DFT results

## Y₃Au₃Ag₃In₂Ga in Imm2
r²SCAN results
theoretical band gap: 0.00 eV

## Bi2Sb2STe5 in Cm, sheet, 1 layer
PBE0@PBE results
theoretical band gap: 1.66 eV

## Fe₄Al₃, thin (001)-oriented layer, ~10 Å thick ({100} of the parent cubic lattice)
GGA-PBEsol results
theoretical band gap: 0.00 eV

## Ru4RhPt3 in P4mm, (110) surface, 9.5 Å film
HSE results
theoretical band gap: 0.00 eV

## Sc₂Fe₂CSn₂ in C2/m, (010) surface plane, 5.1 Å slab
GGA-PBEsol results
theoretical band gap: 0.00 eV

## In₂SSe₂ in C2/m
HISS results
theoretical band gap: 2.39 eV

## ordered Hg₀.₄Zn₀.₆S₀.₈Se₀.₂ in Cm, (010) surface plane, 7.9 Å slab
r²SCAN+D4 results
theoretical band gap: 1.82 eV

## SnTe₃ in P4/nmm, (101) surface plane, 8.3 Å slab
HSE results
theoretical band gap: 0.00 eV

## HfAuN in Pmmn, (100) surface, 9.2 Å film
r²SCAN+SOC results
theoretical band gap: 0.00 eV

## Pt₃Cu₂ in P-3m1
DFT-LDA results
theoretical band gap: 0.00 eV

## yttrium sesquiselenide in C2/c, (010) surface plane, 6.0 Å slab
GW (G0W0 from PBE) results
theoretical band gap: 3.85 eV

## CsIF in I4/mmm
HISS results
theoretical band gap: 3.31 eV

## Ti₂Ru₃Ga in P-3m1, (10-10) surface plane, 3.7 Å slab
r²SCAN+SOC results
theoretical band gap: 0.00 eV

## CaLaCuGa in F-43m
HSE12s results
theoretical band gap: 0.00 eV

## ScZrTaO₆ in P4₂nm, (100) surface plane, 4.8 Å slab
GGA-PBEsol results
theoretical band gap: 3.96 eV

## RbScO₂ in I-42d, (110) surface plane, 10.5 Å slab
r²SCAN+D3(BJ) results
theoretical band gap: 3.27 eV